Calculated properties

wurtzite AlN (#186), strontium substitutional on aluminum (Sr_Al), charge +2, spin 3/2, about Cs symmetry, nucleus: Sr with 5 N at 2.26 to 2.93 Å, part of the defect, 2.3 Å from the atom with the most spin | DD-PBE0 on HSE06 geometries (remark: the ground state is unsure; rough, as it's sensitive to the k-mesh) | ⁸⁷Sr QCC (eQV_zz/h) -39.5 MHz
tetragonal SrTiO3, platinum substitutional on titanium (Pt_Ti), charge +1, spin 1/2, about C1 symmetry, nucleus: Sr with 12 O at 2.64 to 2.86 Å, 3.38 Å from the atom with the most spin | PBEsol on HSE06 geometries (remark: some of the distortion may be the host's own) | ⁸⁷Sr QCC (eQV_zz/h) 8.11 MHz | spin-up minus spin-down electron count in the atom's Voronoi cell 0.002 electrons